Computed values

According to r²SCAN, tetragonal lanthanum rhodium nickel boride LaRh2NiB [#123] (lattice fixed to that of ScRh2NiB) has a mean nearest-neighbor separation of 2.154 Å and a mean distance between the lanthanum site and the 12 closest atoms of 2.842 Å. At the r²SCAN level, SnSiO4 [Cmmm] (-4.5% biaxial strain in the (001) plane, other dimensions held) shows a mean nearest-neighbor separation of 1.777 Å, a shortest center-to-vertex distance in the Sn coordination polyhedron of 1.972 Å and a largest Sn–ligand distance in the first coordination shell of 1.976 Å. According to GGA-PBEsol, VS [Pnma] (+1% biaxial strain in the (001) plane, other dimensions held) has a mean nearest-neighbor separation of 2.313 Å, a shortest center-to-vertex distance in the S coordination polyhedron of 2.313 Å and a largest S–ligand distance in the first coordination shell of 2.483 Å. According to r²SCAN, CsKTiF6 [P312] (on the lattice of CsKZrF6) has a mean nearest-neighbor separation of 2.110 Å and a mean distance between the titanium site and the 6 closest atoms of 1.883 Å. At the r²SCAN level, tetragonal ordered Mg0.25Zn0.75O [#115] (lattice fixed to that of CdZn3O4) shows a mean nearest-neighbor separation of 2.023 Å and a mean distance between the magnesium site and the 4 closest atoms of 2.021 Å. According to r²SCAN, In2GaAlAs4 [Cm] (on the lattice of In2GaAlSb4) has a mean nearest-neighbor separation of 2.687 Å and a mean distance between the arsenic site and the 4 closest atoms of 2.753 Å. According to r²SCAN, tetragonal strontium platinum gallium silicide SrPtGa2Si [#107] (lattice fixed to that of SrPtAl2Si) has a mean nearest-neighbor separation of 2.625 Å and a mean distance between the gallium site and the 8 closest atoms of 2.801 Å. According to r²SCAN, rhombohedral Hf2NiSn3 intermetallic [#166] (lattice fixed to that of Hf2NiAl3) has a mean nearest-neighbor separation of 2.689 Å and a mean distance between the tin site and the 6 closest atoms of 2.586 Å. According to r²SCAN, trigonal indium gallium arsenide InGa5As6 [#156] (lattice fixed to that of InGa5P6) has a mean nearest-neighbor separation of 2.379 Å and a mean distance between the arsenic site and the 4 closest atoms of 2.396 Å. At the r²SCAN level, CrMn2Ni [P4/mmm] (+1.5% uniaxial strain along [100], other dimensions held) (remark: doubtful) shows a mean nearest-neighbor separation of 2.570 Å, a shortest center-to-vertex distance in the Ni coordination polyhedron of 2.554 Å and a largest Ni–ligand distance in the first coordination shell of 3.045 Å. According to r²SCAN, wurtzite AlN ([0001], [1-100] shear strain component = +1.5%) has a mean nearest-neighbor separation of 1.884 Å, a shortest center-to-vertex distance in the Al coordination polyhedron of 1.883 Å and a largest Al–ligand distance in the first coordination shell of 1.899 Å. At the r²SCAN level, tetragonal rubidium sodium magnesium selenide RbNaMgSe2 [#119] (lattice fixed to that of RbNaCdSe2) shows a mean nearest-neighbor separation of 2.927 Å and a mean distance between the magnesium site and the 4 closest atoms of 2.702 Å. At the HSE06+D3 level, monoclinic gallium chloride GaCl [#12] ([100], [010] shear strain component = +2.4%) shows a mean nearest-neighbor separation of 2.407 Å, a shortest center-to-vertex distance in the Cl coordination polyhedron of 2.407 Å and a largest Cl–ligand distance in the first coordination shell of 2.408 Å. According to r²SCAN, tetragonal Hf5Pt3 intermetallic [#115] (ε = +3% along [001], all other strain components zero) has a mean nearest-neighbor separation of 2.726 Å, a shortest center-to-vertex distance in the Hf coordination polyhedron of 2.641 Å and a largest Hf–ligand distance in the first coordination shell of 3.434 Å. At the r²SCAN level, hexagonal tantalum vanadium nitride Ta2VN3 [#190] (lattice fixed to that of Ta2NbN3) shows a mean nearest-neighbor separation of 2.081 Å and a mean distance between the vanadium site and the 6 closest atoms of 2.169 Å. According to r²SCAN, rhombohedral ordered Sc0.5Al0.5N [#160] (-3% biaxial strain parallel to (11-20), zero out-of-plane strain) has a mean nearest-neighbor separation of 1.903 Å, a shortest center-to-vertex distance in the Sc coordination polyhedron of 2.000 Å and a largest Sc–ligand distance in the first coordination shell of 2.087 Å. According to r²SCAN, PtPb2 [Fm-3m] (on the lattice of PtIn2) has a mean nearest-neighbor separation of 2.774 Å and a mean distance between the lead site and the 4 closest atoms of 2.774 Å. According to r²SCAN, SnB2ZrS3O3 [P1] (on the lattice of PbB2ZrS3O3) has a mean nearest-neighbor separation of 1.690 Å and a mean distance between the tin site and the 6 closest atoms of 2.939 Å. At the r²SCAN level, HgO [R3m] (on the lattice of CdO) shows a mean nearest-neighbor separation of 2.190 Å and a mean distance between the mercury site and the 4 closest atoms of 2.207 Å. At the r²SCAN level, orthorhombic copper bismuth titanium sulfide CuBiTiS4 [#74] (lattice fixed to that of CuBiHfS4) shows a mean nearest-neighbor separation of 2.458 Å and a mean distance between the titanium site and the 6 closest atoms of 2.516 Å. According to r²SCAN, orthorhombic ZrSi2C3 [#44] (lattice fixed to that of TiSi2C3) has a mean nearest-neighbor separation of 1.883 Å and a mean distance between the zirconium site and the 4 closest atoms of 2.143 Å. According to r²SCAN, cubic Ti2PdAg intermetallic [#225] (lattice fixed to that of Sc2PdAg) has a mean nearest-neighbor separation of 2.904 Å and a mean distance between the titanium site and the 8 closest atoms of 2.904 Å. At the r²SCAN level, Hf2Mo3Pt [R-3m] (on the lattice of Hf2Ta3Pt) shows a mean nearest-neighbor separation of 2.875 Å and a mean distance between the molybdenum site and the 6 closest atoms of 2.722 Å. According to r²SCAN, tetragonal Hf4Mn intermetallic [#87] (lattice fixed to that of Ta4Mn) has a mean nearest-neighbor separation of 2.609 Å and a mean distance between the hafnium site and the 14 closest atoms of 2.989 Å.